Simulation summary

Compound & Space group & Case & lab value & Theory & Remark & Result \\
\hline
Cu2SnS3 & Cc & (010) surface, 17.5 Å film & - & DFT-r2SCAN & - & electron affinity 4.77 eV \\
MgCdS2 & P3m1 & (11-20) surface, 8.2 Å film & - & DFT-PBE & - & electron affinity 3.87 eV \\
WSeS & P-3m1 & two-dimensional crystal, 5 layers & - & PET-OMat-S+D3(BJ) (machine-learned potential) & - & cleavage energy 0.57 J/m2 \\
B2NP & R3m & (11-20) surface, 5.8 Å film & - & DFT (LDA) & - & surface energy 0.34 J/m2 \\
TiPtSe2Te2 & Pm & two-dimensional crystal, 1 layer & - & r²SCAN+D3(BJ) & doubtful & work function 4.99 eV \\
geikielite (MgTiO3) & R-3 & - & band gap 3.7 eV (298 K) & DFT-PBEsol & - & computed band gap 3.59 eV \\
TiSn2Se6 & R-3 & neutral antisite titanium on the tin sublattice, 36-atom cell, from the pure elements & - & PET-OMat-S (machine-learned potential) & doubtful: it includes the strain energy of another functional's geometry & formation energy -2.43 eV \\
BaTi2As2O & P4/mmm & neutral missing arsenic atom, 24-atom cell, from the pure elements & - & DFT-PBEsol & doubtful: it includes the strain energy of another functional's geometry & formation energy 2.66 eV \\
Pt2SSe3 & Cm & (010) surface, 7.4 Å film & - & revPBE & - & work function 5.13 eV \\
Cu2GaAlO4 & P-3m1 & (11-20) surface, 7.4 Å film & - & DFT-PBE & - & electron affinity 3.86 eV \\
Hg3SeTe2 & P3m1 & (11-20) surface, 4.5 Å film & - & PET-OMAD-S (machine-learned potential) & - & surface energy 0.13 J/m2 \\
Bi4S3Te3 & Cm & (010) surface, 6.3 Å film & - & DFT (LDA) & doubtful: the cell's symmetry or starting geometry may have kept it from a lower structure & electron affinity 4.31 eV \\
Zn4CdS4Se & Cm & - & - & PET-MAD-S 1.6 (machine-learned potential) & - & formation energy -0.95 eV/atom \\
Si4GeC3 & P-43m & substitutional nitrogen on the germanium site, 25% N & - & PBE+D3(BJ) & - & density of states within about 0.4 eV of the Fermi level 0.050 states/eV per atom \\
HfZrSi2O8 & I-4m2 & - & - & DFT-HSE06 & - & computed widest gap near the Fermi level 6.655 eV; computed gap between filled and empty levels 6.655 eV \\
InGa2Al3Te6 & - & two-dimensional crystal & - & HSEsol & doubtful & ionization energy 5.62 eV \\